{"compound": "PdNiCaGeSi", "space_group": "P4/nmm, no. 129", "system": "1/1 superlattice", "method": "HISS", "calculated bandgap [eV]": 0.0}
{"compound": "TaHfSi", "space_group": "Ima2, no. 46", "method": "r²SCAN", "calculated bandgap [eV]": 0.0}
{"compound": "ZnTiHfN", "space_group": "P2/m, no. 10", "system": "1/1 superlattice", "method": "WC", "calculated bandgap [eV]": 0.0}
{"compound": "VNbKCsN4", "space_group": "F-43m, no. 216", "system": "1/1 superlattice", "method": "SCAN", "calculated bandgap [eV]": 1.4}